diamond cubic elemental silicon (Fd$\bar{3}$m), Zn-O pair (Zn$_{\mathrm{Si}}$–O$_{\mathrm{i}}$), charge -1, spin 1/2, about Cs symmetry, nucleus: Si with 1 O at 1.63 Å, 2 Si at 2.32 Å and 1 Zn at 2.48 Å, with the most spin
functional: r2SCAN on HSE06 geometries
Voronoi spin population of the atom: 0.256 electrons

4H-SiC (P63mc), O on C's site next to a vacancy of Si, 4H polytype, charge -1, spin 1/2, on the hexagonal site of C and the quasi-cubic site of Si, about C1 symmetry, nucleus: Si with 4 C at 1.83 to 1.91 Å, 1.83 Å from the atom with the most spin
functional: PBEsol on HSE06 geometries
Voronoi spin population of the atom: 0.007 electrons